Computed values

At the DFT (r2SCAN) level, InTi4N3 (P63/mmc, hexagonal) shows a compression modulus of 203 GPa.

At the r2SCAN+rVV10 level, PdAsSe (P213, cubic) shows a compression modulus of 110 GPa.